Simulation summary

* Mg2Cd3Se5 (space group I-4m2), (001) surface, ending in half a plane of Cd over Se, Mg, Se, Cd, Se and Cd, from the bulk band edges: r2SCAN+rVV10 E_vac − E_VBM 5.99 eV
* (0 0 1)-oriented Ca2Sr2P2O surface (space group I4/mmm, no. 139), terminated by Sr over P, from the bulk band edges: r2SCAN E_vac − E_VBM 3.04 eV
* (0 1 0)-oriented FeZnF4 surface (space group Cmmm, no. 65), terminated by F over ZnFeF2, from the bulk band edges: HSE06 E_vac − E_VBM 5.91 eV
* (1 1 0)-oriented chalcopyrite BeSiAs2 surface (space group I-42d, no. 122), terminated by BeSiAs2 over BeSiAs2, from the bulk band edges: r2SCAN E_vac − E_VBM 5.35 eV